First-principles data

compound & symmetry & case & functional & effective mass of electrons [m_e] \\
\hline
BiSb3S4Br4 & #6 & - & PBE+D3 & 0.38 \\
WMoO6 & #31 & freestanding sheet, thickness 1 layer & rev-vdW-DF2 & 0.50 \\